DFT results

Formula; System; Functional; Remark; Electron affinity χ [eV]
ZrSe2 (zirconium(IV) selenide); 2D sheet; r2SCAN; -; 5.11
PbS; sheet; HSE06; -; 2.51
BiInBr6; sheet, +2.4% biaxial strain in its plane; LDA; -; 4.24
SnI2 (stannous iodide); 2D sheet; HSE06; -; 3.79
S4 Sn1 Zr1; 2D sheet; HSE06; -; 6.14
Mo1 S6 W2; 2D sheet; PBE+rVV10L; -; 3.91
Mo3S5Te; sheet, +0.5% biaxial strain in its plane; PBEsol; doubtful; 3.67
Mo2 S1 Se3; 2D sheet, -1.5% uniaxial strain along the shortest lattice vector; PBE; doubtful; 3.75